Simulation summary

| crystal | system | method | remark | result |
|---|---|---|---|---|
| N₂H₄* dissociation to NH₂NH* and H* on the Rh(111) surface at a Cp precoverage of 1.3 nm⁻² | A = 1.57 nm² | harmonic transition-state theory on r2SCAN+rVV10//rev-vdW-DF2 | the same calculation in rev-vdW-DF2 missed its lab check on clean surfaces' barriers; any barrier to entering the layer is left out; the slab's lower magnetic state isn't used | log10 of the reaction probability per collision from the gas (300 °C, if the layer doesn't block it) 0.0 |
| reaction Mo((CH3)3CN)2(N(CH3)2)2* → Mo(CH3C(CH2)(CH3)N)((CH3)3CN)(N(CH3)2)2* + H* on Mo(321) precovered with 1.8 (CH3)3CN per nm² | A = 1.67 nm² | harmonic transition-state theory on r2SCAN+rVV10//rev-vdW-DF2 | the same calculation in rev-vdW-DF2 missed its lab check on clean surfaces' barriers; may be too fast, as any rise to the separated fragments isn't counted | log10 of the reaction probability per collision from the gas (300 °C, if the layer doesn't block it) 0.0 |
| dissociation of adsorbed AlH₂(CH₃) into adsorbed AlH(CH₃) and H on the Al/Ru-terminated RuAl(110) surface | - | harmonic transition-state theory on optB88-vdW//rev-vdW-DF2 | the same calculation in rev-vdW-DF2 missed its lab check on barriers | log10 of the reaction probability per collision from the gas (300 °C) 0.0 |
| reaction Ru(Me-amd)2(CO)2* → Ru(Me-amd)2(CO)* + CO* on Ru(0001) precovered with 23.9 B per nm² | 1.59 nm² cell, Me-amd: N,N'-dimethylacetamidinate | harmonic transition-state theory on r2SCAN+rVV10//rev-vdW-DF2 | the same calculation in rev-vdW-DF2 missed its lab check on clean surfaces' barriers; the barrier may be too high, as the path starts above the reactants' lowest state; the surface itself rearranges; the search may have missed a lower arrangement of the layer; may be too fast, as any rise to the separated fragments isn't counted | log10 of the reaction probability per collision from the gas (300 °C) -11.3 |
| Si₃H₈* → SiH₃SiH₂SiH₂* + H* on the Ni-terminated (100) surface of δ-Ni₂Si (b < a < c setting) with 2.9 CH₂CHCH₂/nm² preadsorbed | A = 1.05 nm² | harmonic transition-state theory on optB88-vdW//rev-vdW-DF2 | the same calculation in rev-vdW-DF2 missed its lab check on clean surfaces' barriers; the layer rearranges into a higher form than its reference, and a lower one may exist | log10 of the reaction probability per collision from the gas (300 °C, if the layer doesn't block it) 0.0 |
| reaction NiCp(NO)* → Ni(Cp)* + NO* on Ni/Si-terminated NiSi(111) precovered with 2.6 Si per nm² | A = 1.16 nm² | harmonic transition-state theory on r2SCAN+rVV10//rev-vdW-DF2 | the same calculation in rev-vdW-DF2 missed its lab check on clean surfaces' barriers; may be too fast, as any rise to the separated fragments isn't counted | log10 of the reaction probability per collision from the gas (300 °C) 0.0 |
| SiH₃Cl(ads) → SiH₂Cl(ads) + H(ads) on Si-terminated CoSi₂(111), PF₃-precovered at 1.8 nm⁻² | A = 1.12 nm² | harmonic transition-state theory on RPBE//rev-vdW-DF2 | any barrier to entering the layer is left out; the saddle is mainly another motion than the bond's breaking; DFT didn't follow the whole path | log10 of the reaction probability per collision from the gas (300 °C, if the layer doesn't block it) -9.2 |
| reaction Sc(MeCp)3* → Sc(cyclo[C(CH2)CHCHCHCH])(MeCp)2* + H* on Sc/Si-terminated ScSi(010) (axes c < a < b) | - | harmonic transition-state theory on optB88-vdW//rev-vdW-DF2 | the same calculation in rev-vdW-DF2 missed its lab check on barriers | log10 of the reaction probability per collision from the gas (300 °C) 0.0 |
| reaction Ir(MeCp)(chd)* → Ir(MeCp)* + chd* on Ir(111) precovered with 1.2 (MeCp) per nm² | 1.61 nm² cell, chd: 1,3-cyclohexadiene | harmonic transition-state theory on rev-vdW-DF2 | this method missed its lab check on clean surfaces' barriers; the path may rise further; any barrier to entering the layer is left out; only an estimate, as no saddle converged; may be too fast, as any rise to the separated fragments isn't counted | log10 of the reaction probability per collision from the gas (300 °C, if the layer doesn't block it) -5.7 |
| SiH₃Cl(ads) → SiH₃(ads) + Cl(ads) on Si-terminated NiSi₂(111), PF₃-precovered at 1.7 nm⁻² | A = 1.15 nm² | harmonic transition-state theory on r2SCAN+rVV10//rev-vdW-DF2 | the same calculation in rev-vdW-DF2 missed its lab check on clean surfaces' barriers; any barrier to entering the layer is left out; only an estimate, as no saddle converged | log10 of the reaction probability per collision from the gas (300 °C, if the layer doesn't block it) -4.9 |
| Si₃H₈* dissociation into SiH₃SiHSiH₃* and H* on Si-terminated NbSi₂(101̄2) with 16.3 preadsorbed F atoms per nm² | A = 1.53 nm² | harmonic transition-state theory on optB88-vdW//rev-vdW-DF2 | the same calculation in rev-vdW-DF2 missed its lab check on clean surfaces' barriers; the layer has a lower arrangement that the search missed; the surface itself rearranges; counts from the reactant's rearranged layer; may include a further rebuilding of the surface | log10 of the reaction probability per collision from the gas (300 °C, if the layer doesn't block it) -8.5 |
| fragmentation of adsorbed Ni(PF₃)₄ into Ni(PF₃)₃ and PF₃ adspecies on Al-terminated Ni₂Al₃(101̄1) | - | harmonic transition-state theory on RPBE//rev-vdW-DF2 | only an estimate, as no saddle converged | log10 of the reaction probability per collision from the gas (300 °C) -18.5 |
| dissociation of adsorbed Co(CO)₄ into adsorbed Co(CO)₃ and CO on the Co/Si-terminated CoSi(100) surface bearing 12.8 H atoms per nm² | A = 1.17 nm² | harmonic transition-state theory on RPBE//rev-vdW-DF2 | may be too fast, as any rise to the separated fragments isn't counted; further bonds break past the saddle | log10 of the reaction probability per collision from the gas (300 °C, if the layer doesn't block it) -11.1 |
| the reaction Pt(CH3)2(CO)2* → Pt(CH3)(CO)2* + CH3* on Si-terminated PtSi(011) (axes b < a < c) precovered with 5.7 I per nm² | 1.58 nm² cell | harmonic transition-state theory on RPBE//rev-vdW-DF2 | the surface itself rearranges; the layer rearranges into a higher form than its reference, and a lower one may exist; may be too fast, as any rise to the separated fragments isn't counted | log10 of the reaction probability per collision from the gas (300 °C, if the layer doesn't block it) -38.4 |
| the reaction AlH3(N(CH3)3)* → AlH3* + N(CH3)3* on Al-terminated Al3Ta(110) precovered with 7.2 Cl per nm² | 1.4 nm² cell | harmonic transition-state theory on optB88-vdW//rev-vdW-DF2 | the same calculation in rev-vdW-DF2 missed its lab check on clean surfaces' barriers; the layer has a lower arrangement that the search missed; the surface itself rearranges; may include a further rebuilding of the surface; may be too fast, as any rise to the separated fragments isn't counted; further bonds break past the saddle | log10 of the reaction probability per collision from the gas (300 °C, if the layer doesn't block it) -1.4 |
| IrCl₃* → IrCl₂* + Cl* on Si-terminated IrSi(011) (b < a < c) with 8.3 I nm⁻² preadsorbed | A = 1.57 nm² | harmonic transition-state theory on optB88-vdW//rev-vdW-DF2 | the same calculation in rev-vdW-DF2 missed its lab check on clean surfaces' barriers; the layer rearranges into a higher form than its reference, and a lower one may exist; any barrier to entering the layer is left out; only an estimate, as no saddle converged; may be too fast, as any rise to the separated fragments isn't counted | log10 of the reaction probability per collision from the gas (300 °C, if the layer doesn't block it) 0.0 |